Formula & Symmetry & Method & Powder average of the second-order non-linear coefficient d at zero frequency [pm/V] & Largest static nonlinear optical coefficient d for parallel polarisations [pm/V] \\
\hline
Ag2 Mg1 Si1 Te4 & I-4, no. 82 & r²SCAN, static, by perturbation theory & 57.684 & 78.81 \\
Hg1 Mg1 Te2 & I-42d, no. 122 & r²SCAN, static, by perturbation theory & 78.12 & 106.73 \\